Calculated properties

r²SCAN run on Ir₂Y₃Ge₂ (Pbcm) finished: dNN(Ir–Ge) = 2.50 Å, dNN(Y–Ir) = 2.87 Å, dNN(Y–Ge) = 2.96 Å
r²SCAN run on EuSeO₃ (Pnma) finished: dNN(Se–O) = 1.71 Å, dNN(Eu–O) = 2.62 Å
r2SCAN+rVV10 run on C16H32Co3N6O16S2 (P-1) finished: dNN(N–H) = 1.02 Å, dNN(H–C) = 1.09 Å, dNN(C–O) = 1.25 Å, dNN(N–C) = 1.47 Å, dNN(O–S) = 1.47 Å, dNN(Co–O) = 2.05 Å
r2SCAN+rVV10 run on In₃AcY₂Te₆ (C2/m) finished: dNN(Y–Te) = 3.09 Å, dNN(Ac–Te) = 3.28 Å, dNN(In–Te) = 3.31 Å
r²SCAN run on IrSnTe (P2₁) finished: dNN(Ir–Te) = 2.60 Å, dNN(Sn–Ir) = 2.61 Å
r2SCAN+U run on PuScCdO₆ (P-31c) finished: dNN(Pu–O) = 2.00 Å, dNN(Sc–O) = 2.11 Å, dNN(Cd–O) = 2.34 Å
r²SCAN run on Pt₆NiFe₃ (P2₁/m) finished: dNN(Ni–Pt) = 2.58 Å, dNN(Fe–Pt) = 2.61 Å
r2SCAN+rVV10 run on CsReCl4 (Ama2) finished: dNN(Re–Cl) = 2.31 Å, dNN(Cs–Cl) = 3.33 Å
r²SCAN run on FeMg₂Sc₂ (I4/mmm) finished: dNN(Sc–Fe) = 2.76 Å, first-neighbor distance r(Mg–Mg) = 3.11 Å
r²SCAN run on Ir₂MgPa₂ (P4/mbm) finished: dNN(Pa–Ir) = 2.76 Å, dNN(Mg–Ir) = 2.96 Å
r²SCAN run on ScPt2Si2 (C2/m) finished: first-neighbor distance r(Si–Si) = 2.35 Å, dNN(Pt–Si) = 2.43 Å, dNN(Sc–Si) = 2.87 Å
r²SCAN run on Sc₂YS₃ (Immm) finished: dNN(Sc–S) = 2.62 Å, dNN(Y–S) = 2.67 Å